Calculated properties

Sr2ScO3 (I4mm)
functional: the RPA on formation and cohesion (on r2SCAN's orbitals)
RPA atomization energy per atom: 5.44 eV per atom
RPA energy of formation ΔEf: -3.05 eV per atom